DFT results

| crystal | case | functional | remark | result |
|---|---|---|---|---|
| pristine am-InGaZnO4 surface | surface Zn atom (bonded to 3 O, and to P of the adsorbate; 1.6 Å below the adsorbate-free surface's top heavy atom) beside intact adsorbed PH3, adsorbed at an areal density of 0.86/nm² | PBEsol ΔSCF on r2SCAN+rVV10 geometries | its lab check passed, but had no case like this; one small patch, and a learned potential made the glass | Zn 2p3/2 CLS relative to the substrate component 0.60 eV |
| ZnO(0001) (wurtzite, hydroxylated, 5.6 bridging OH/nm²) | surface Zn atom (bonded to 3 O, and to F of the adsorbate; 1.5 Å below the adsorbate-free surface's top heavy atom) beside the adsorbed product of the step O-H* + WF6 → O-WF5* + HF, adsorbed at an areal density of 0.92/nm² | r2SCAN ΔSCF on r2SCAN+rVV10 geometries | its lab check passed, but had no case like this; the slab has an unscreened polarization field; the slab's own field lowers the top's lines by roughly 0.2 eV against the substrate's; the product may have lower forms | Zn 2p3/2 CLS relative to the substrate component 0.14 eV; Zn 2p3/2 CLS in the initial-state approximation, relative to the substrate peak -0.08 eV |